Fe6In2Sn3Pb [Imm2]
functional: r2SCAN+rVV10
remark: not the ground state; doubtful: it includes the strain energy of another functional's geometry
mixing energy relative to Fe3InSn2 and Fe3InPb2 in the P6/mmm structure: 6.869 meV/atom